First-principles data

trigonal Fe1 Ge3 Mn4(2-1-12) surface (P-31m, trigonal)
functional: r²SCAN
surface energy: 1.3 J/m²

monoclinic O8 Sn3 Ti1(010) surface (Pc, monoclinic)
functional: r²SCAN
surface energy: 1.1 J/m²